| compound | symmetry | system | theory | result |
|---|---|---|---|---|
| Ni3Au2AgIn2 | Amm2, orthorhombic | - | PBEsol | computed E_gap 0.0 eV |
| VMn2GaO6 | R3, rhombohedral | (0001) plane strained biaxially by +0.8% | r²SCAN | mean density of states in a window of roughly ±0.2 eV centred on EF 0.258 states/eV per atom; spin polarization near the Fermi level 100 %; maximum site-projected spin moment 4.150 Bohr magnetons; strain energy Es 1.362 meV/atom; mean biaxial stress (tension positive) 2.708 GPa |